{"formula": "rhombohedral In4 P3 Sb1", "sg": "R3m, No. 160", "xc": "PET-OMat-S (machine-learned potential)", "ΔHf [eV atom⁻¹]": -0.16}
{"formula": "cubic Ag1 Cu1 Rh1 Si1", "sg": "F-43m, No. 216", "xc": "DFT-HSE06", "lowest zone-center optical phonon frequency (negative if imaginary) [cm-1]": 140.3}